Calculated properties

PBE+D3 gives a neutral Sn vacancy (V_Sn) (site 1 of 2) in orthorhombic Sn₃PbO₈ [#65] (24-atom supercell) a net spin moment of the cell of 4 μB and a largest spin moment on one atom of 0.592 μB.

LDA gives a neutral Ga vacancy (V_Ga) in rhombohedral AlGaS₃ [#161] (40-atom supercell) (remark: doubtful: the moment doesn't fit the electron count, so bands are partly filled on this k-mesh) a net spin moment of the cell of 0.511 μB and a largest spin moment on one atom of 0.041 μB.

PBEsol gives a neutral Al vacancy (site 2 of 2) in AlF3 [Cmcm] (24-atom cell) a net spin moment of the cell of 3.001 μB and a largest spin moment on one atom of 0.452 μB.

LDA predicts that Si substituting for In (site 4 of 8) in In8Te3Se3S2 [P3m1] (12.5% Si) (remark: doubtful) has a net spin moment of the cell of 0.172 μB and a largest spin moment on one atom of 0.099 μB.

PBE+D3(BJ) gives substitutional Nb on the W site (Nb_W) (site 2 of 2) in trigonal Mo₂W₂SSe₇ [#156] (1/6 substitution) (remark: doubtful) a net spin moment of the cell of 0.500 μB and a largest spin moment on one atom of 0.093 μB.

PBEsol predicts that a neutral O interstitial in Fe2TeSO8F2 [C2] (28-atom cell) has a net spin moment of the cell of 0.000 μB and a largest spin moment on one atom of 3.696 μB.

PBE predicts that Cd substituting for In (site 1 of 3) in Sc5In3N8 [Cm] (1 in 6) (remark: doubtful) has a net spin moment of the cell of 0.172 μB and a largest spin moment on one atom of 0.024 μB.

mBJ gives a neutral Mg vacancy in α-MgH2 [P42/mnm] (48-atom cell) a net spin moment of the cell of 2 μB and a largest spin moment on one atom of 0.165 μB.

PBEsol gives a neutral Mo vacancy in WMoO6 [P4mm] (32-atom cell) a net spin moment of the cell of 4 μB and a largest spin moment on one atom of 1.354 μB.

r2SCAN gives substitutional O on the F site (O_F) in trigonal MgF₂ [#152] (5.56% O doping) a net spin moment of the cell of 1 μB and a largest spin moment on one atom of 0.748 μB.

MS2 gives a neutral Ga vacancy in ZnScGaO4 [R3m] (28-atom cell) a net spin moment of the cell of 3 μB and a largest spin moment on one atom of 0.331 μB.

PBE predicts that a neutral Si vacancy (V_Si) in α-cristobalite SiO₂ (24-atom supercell) has a net spin moment of the cell of 3.999 μB.

PBEsol predicts that substitutional P on the O site (P_O) (site 1 of 3) in a sheet of MoO₃ (4.17% P doping) has a net spin moment of the cell of 1 μB and a largest spin moment on one atom of 0.280 μB.

LAK predicts that substitutional Zn on the Cr site (Zn_Cr) in rhombohedral CrF₃ [#167] (1/8 substitution) has a net spin moment of the cell of 20 μB and a largest spin moment on one atom of 2.846 μB.

PBE+D3 predicts that a neutral In vacancy (V_In) (site 1 of 2) in monoclinic Al₂InN₃ [#8] (36-atom supercell) has a net spin moment of the cell of 3 μB and a largest spin moment on one atom of 0.324 μB.

PBE predicts that Sb substituting for Te in a sheet of MoSTe (14.3% Sb) (remark: doubtful: the moment doesn't fit the electron count, so bands are partly filled on this k-mesh) has a net spin moment of the cell of 0.555 μB and a largest spin moment on one atom of 0.052 μB.